Calculated properties

r2SCAN+rVV10 with HSE06 band edges gives a F_S center in Ag3 S4 Ta1 (P-43m) an emission FWHM at 300 K for hole capture in charge state 0 of 0.45 eV.
DFT (r2SCAN) gives the (001) surface of V12CrSi3 (Pmmm) (ending in half a plane of V over V2Si and, on the other side, ending in half a plane of V over V2Si and V) an average surface formation energy of 2.64 J/m² and an average of the principal surface stresses (mean of both faces, tension positive) of 1.9 N/m.
DFT (r2SCAN) gives a (0 1 0)-oriented surface of α-SrCN2 (SrCN2 termination above SrCN2) an occupied surface-state energy relative to the VBM of 0.41 eV, an empty surface state depth below EC of 0.42 eV and an azimuthally averaged tensile surface stress of -0.2 N/m.
r2SCAN+rVV10 with HSE06 band edges predicts that Sn on In's site in wurtzite InAs (P63mc) (in the growth that favours it most) has a charge-state +1 formation energy (EF at the VB maximum) of -0.40 eV and a charge-state 0 formation energy (EF at the VB maximum) of 0.06 eV.
r2SCAN with HSE06 band edges gives Al on Si's site in BaCa2Si3O9 (P-1) (site 2i at 0.38 0.4 0.78) (remark: further charges may be stable) a spectral width of the emission at T = 300 K (e⁻ capture, initial q = 0) of 0.73 eV.
r2SCAN with HSE06 band edges predicts that a Li_Sr center in Ba1 O3 Sr2 (P-3m1) (remark: further charges may be stable) has a (0/1−) level relative to the valence band maximum of 1.00 eV and a (0/1−) level's depth below the conduction band minimum of 3.16 eV.
hybrid DFT (HSE06) gives interstitial H next to interstitial H in HfSiO4 (I41/amd) a total magnetization for charge state q = +2 of 0 Bohr magnetons, a total magnetization for charge state q = 0 of 0 Bohr magnetons and a total magnetization for charge state q = -2 of 0 Bohr magnetons.
DFT (r2SCAN) predicts that the Mg_Si-H_i complex in quartz (SiO2) (P3221) (remark: the host may rearrange around Mg_Si–H_i(+1)) has a (1+/0) level relative to the valence band maximum of 0.26 eV.